Computed values

Compound; System; Functional; Remark; Result
Si(100)-(2×1), with one H on each dimer atom, then modified (added HF: 0.8 per nm²); recoil ejection of H from the surface, kick along the outward normal to the H atom, which has 1 H-Si bond to the surface and lies 0.01 Å below the highest atom, 1.18 nm² cell at 0 K, one trajectory after a recoil of 3.705 eV; r²SCAN molecular dynamics; -; "ΔE_pot at 2.13 fs 1.09 eV; ΔE_pot at 4.93 fs 2.47 eV; ΔE_pot at 9.13 fs 3.11 eV; ΔE_pot at 15.16 fs 3.37 eV"
initially bare amorphous HfO2, then modified (O replaced by 2 Cl: 0.8 per nm²); recoil ejection of HfCl from the surface, kick along the outward normal to the group HfCl as a whole with ligands that it shared with its neighbours, which has 5 Hf-O and 1 Cl-Hf bonds to the surface and whose Hf lies 1.50 Å below the highest atom, 1.19 nm² cell at 0 K, one trajectory after a recoil of 20.46 eV; r²SCAN molecular dynamics; a learned potential made the glass; "ΔE_pot at 110.76 fs 11.52 eV; ΔE_pot at 137.45 fs 12.93 eV; ΔE_pot at 163.75 fs 13.14 eV; ΔE_pot at 194.62 fs 13.95 eV; ΔE_pot at 231.51 fs 15.25 eV; ΔE_pot at 273.51 fs 15.44 eV"